DFT results

When BeCdHg3S5 (space group P1) is calculated with SevenNet-0 (machine-learned potential), the energy of formation is -0.38 eV/atom. We ran MACE-MPA-0 (machine-learned potential) on Ti4Mn4Co4SnGe3 (space group P-43m) and found that its energy of formation is -0.36 eV/atom. We ran DFT (r2SCAN) on Ta7NbC4 (space group P3m1) and found that its energy of formation is -0.72 eV/atom. When NbMn4P2 (space group P42/mnm, No. 136) is calculated with DFT-PBEsol, the energy of formation is -0.70 eV/atom. We ran DFT-PBEsol on Ba2SO5 (space group C2, No. 5) and found that its energy of formation is -1.72 eV/atom. We ran BEEF-vdW on Fe2PtNi5 (space group R3m, No. 160) (remark: doubtful: it includes the strain energy of another functional's geometry) and found that its energy of formation is 0.02 eV/atom. We ran DFT-PBEsol on YInSe2 (space group R3m) and found that its energy of formation is -1.27 eV/atom. When Hf3RhCo2 (space group P4/mmm) is calculated with SevenNet-l3i5 (machine-learned potential), the energy of formation is -0.56 eV/atom. When RbKAuBr4 (space group Pmmm, No. 47) is calculated with DFT (r2SCAN), the energy of formation is -1.34 eV/atom. When PbO (space group P212121) is calculated with hybrid DFT (HSE06), the energy of formation is -0.98 eV/atom. When PbO (phase not stated) is measured, the formation enthalpy is -217.32 kJ/mol (298.15 K). When MgCdTe2 (space group R3m, No. 160) is calculated with PET-OMat-S (machine-learned potential), the energy of formation is -0.67 eV/atom. We ran DFT (r2SCAN) on TiTa2Ge2 (space group P4/mbm, No. 127) and found that its energy of formation is -0.47 eV/atom. When Zr3PtPd2Zn3 (space group P-62m) is calculated with DFT (LDA) (remark: doubtful: it includes the strain energy of another functional's geometry), the energy of formation is -0.65 eV/atom. We ran MACE-MPA-0 (machine-learned potential) on GdYPd6In (space group P3m1, No. 156) and found that its energy of formation is -0.74 eV/atom. We ran optB86b-vdW on Mg6SSe5 (space group C2/m) (remark: doubtful: it includes the strain energy of another functional's geometry) and found that its energy of formation is -1.36 eV/atom. We ran r²SCAN+D3(BJ)-ATM on In6NP4As (space group R3, No. 146) and found that its energy of formation is -0.27 eV/atom. When Fe4Co5Al3 (space group Imm2, No. 44) is calculated with hybrid DFT (HSE06) (remark: doubtful), the energy of formation is -0.42 eV/atom. When YScAsTe (space group R3m, No. 160) is calculated with SevenNet-0 (machine-learned potential), the energy of formation is -1.41 eV/atom. When HfGeO4 (space group P-421m) is calculated with WC (remark: doubtful: it includes the strain energy of another functional's geometry), the energy of formation is -2.54 eV/atom. When V7Ru (space group I4/mmm) is calculated with hybrid DFT (HSE06) (remark: doubtful: it includes the strain energy of another functional's geometry), the energy of formation is -0.24 eV/atom. When KTlSe3 (space group Cmc21, No. 36) is calculated with hybrid DFT (HSE06), the energy of formation is -0.58 eV/atom. When Ti3FeRh2 (space group P4/mmm, No. 123) is calculated with r²SCAN+rVV10, the energy of formation is -0.61 eV/atom. When Sc3Sn4Si (space group P-6) is calculated with DFT (r2SCAN), the energy of formation is -0.42 eV/atom. When a nanosheet of Hf2PtSe3Te3 (space group Cm, No. 8) (number of layers: 1) is calculated with r²SCAN+D3(BJ), the energy of formation is -0.86 eV/atom.